Calculated properties

At the PBE0-D3(BJ) on r²SCAN+rVV10 geometries level, the reaction Y-O + H2O → Y-OH + H-O of one molecule with one Y-O bond in a-Y2O3 (at one 2.27 Å bond picked for a low product and as typical, with the attacked Y bonded to 7 O, and the leaving O to 4 Y at angles of 93°, 123° and 133° to the bond) (remark: a learned potential made the glass) shows a computed band gap Eg at Γ of the pristine host (no molecule present) of 6.05 eV and a computed cell bandgap at the Γ point with the molecule adjacent, prior to reaction of 6.00 eV. At the r²SCAN on HSE06 geometries level, interstitial C next to interstitial F in diamond cubic Si (Fd-3m) (charge 0, spin 1/2, about Cs symmetry) (remark: sensitive to the k-mesh) shows a sum of C atomic spin populations of 0.57 electrons, a sum of F atomic spin populations of 0.00 electrons and a sum of Si atomic spin populations of 0.43 electrons. At the rev-vdW-DF2 with HSE06 band edges level, C_Se in wurtzite cadmium selenide (μi = μi(pure element) for every species) (remark: not checked against measurements) shows a defect formation energy at mid-gap of 5.90 eV and a lowest-formation-energy charge state at midgap of -1 e. At the DFT (LDA) level, w-ZnO:Mg with Mg at 16.7% of cation sites (stress-free, Zn40Mg8O48 SQS supercell, one configuration) (remark: not checked against measurements) shows a cell parameter a of 3.195 Å and a unit-cell dimension along the c axis of 5.138 Å. At the r²SCAN+rVV10 level, Pca2₁ HfO2 (stress-free, uniform polarization reversal with the polar and spacer layers swapping roles) (remark: not checked against measurements) shows a half the switched polarization along c of 53.9 μC cm⁻². At the r²SCAN + dilute-defect thermodynamics level, Rh vacancy in RhSi (Pnma) (remark: this method missed its lab check on diffusion in compounds) shows an Arrhenius formation energy at 300 °C at exact stoichiometry of 2.16 eV, an apparent defect formation energy at 300 °C, 0.2 at.% excess Rh of 3.77 eV and an apparent defect formation energy at 300 °C, 0.2 at.% excess Si of 0.67 eV. At the DFT (r2SCAN) level, the Si_Ga–Al_Ga center in IGZO (InGaZnO4) (No. 10) (net charge +1, row-wise ordering of Ga and Zn atoms) (remark: such values missed their lab check, which had only other elements) shows a Zn 2p binding energy shift from the defect-free crystal in the initial-state approximation, for one atom 2.8 Å from the defect centre (lower value of 2 site types at this distance) of 0.24 eV, an initial-state ΔEB(Zn 2p) w.r.t. perfect crystal (avg. of 2 atoms at r = 2.8 Å from defect center, higher-valued of 2 site types at this r) of 0.44 eV, an initial-state shift in Zn 2p core-electron binding energy (ΔCEBE) from its perfect-crystal value, for a single atom 2.9 Å from the defect center of 0.26 eV, an initial-state Ga 2p core-level binding energy shift relative to the pristine crystal, averaged over 2 atoms at 3.6 Å from the defect center (lower value of 2 inequivalent site types at that distance) of 0.38 eV, an initial-state ΔEB(Ga 2p) w.r.t. perfect crystal (avg. of 2 atoms at r = 3.6 Å from defect center, higher-valued of 2 site types at this r) of 0.54 eV and an initial-state EB(defective) − EB(pristine) for Zn 2p, averaged over 2 atoms 4.3 Å from the defect center of 0.49 eV. According to DFT-PBEsol, (La, V) co-doped rutile TiO2 with 1 La and 1 V on Ti sites in 8 formula units (lowest-energy configuration found, zero stress, space group P1) (remark: not checked against measurements; the rutile cell is partly reconstructed) has a lowest zone-centre optical mode frequency (24-atom cell, LO–TO splitting neglected) of 53 cm⁻¹ and a frequency of the hardest optical Γ mode in the 24-atom cell with no LO-TO correction of 866 cm⁻¹. According to rev-vdW-DF2, CH2NH adsorbed on Ru(0001) has a shortest C–Ru bond length between adsorbate and surface of 2.13 Å, a shortest N–Ru bond length between adsorbate and surface of 2.10 Å, an intra-adsorbate C–H bond length of 1.10 Å, an intra-adsorbate C–N bond length of 1.45 Å and an intra-adsorbate N–H bond length of 1.03 Å. At the RPBE level, Rh ad-cluster of 6 atoms on Mo(110) (unreacted on the surface) (remark: the same calculation in r2SCAN+rVV10 missed its lab check) shows an energy of the heaped or upright form less the flat-lying form of 2.79 eV. According to r²SCAN ΔSCF, an In atom (with a share of the trapped electrons; neighbours O at 2.10, 2.11, 2.23 and 2.25 Å; nearest metal In at 2.88 Å; 2.35 Å from the defect) at an O vacancy holding one H (charge -1; as H on metal; the missing O was bonded to 3 In; nearest metals In at 1.9 Å, In at 2.2 Å, In at 2.4 Å, In at 2.5 Å and Ga at 3.6 Å) in a-In–Ga–Zn–O with cation ratio In:Ga:Zn = 5:1:6 (remark: not checked against measurements; a learned potential made the glass; it may ionize in a larger cell; metals trap two of the electrons, and in HSE06 such forms are almost never as stable as charge +1; includes a lasting rearrangement of the glass; without the cell's charged background, about 0.2 eV higher per unit of positive charge) has a ΔBE(In 3d) relative to the In mean in the defect-free film of -0.12 eV. At the rev-vdW-DF2 level, Ag in place of one Pt atom 4.6 Å below the Pt(111) surface (remark: this method missed its lab check on pure metals) shows a substitutional energy of Ag at the Pt site (μ_Ag and μ_Pt from the pure solids) of 0.11 eV.